Simulation summary

Rb2AlF6 [P-3m1], on the lattice of K2AlF6 | LDA | density of electronic states g(E) within roughly 0.2 eV on either side of the Fermi level: 1.531 states/eV per atom
tungsten hemiboride [I4/mcm], +1.5% uniaxial strain along [100] | r²SCAN | density of electronic states g(E) within roughly 0.2 eV on either side of the Fermi level: 0.543 states/eV per atom | E_strained − E_unstrained: 3.795 meV atom⁻¹ | uniaxial stress (+ tensile, − compressive): 6.484 GPa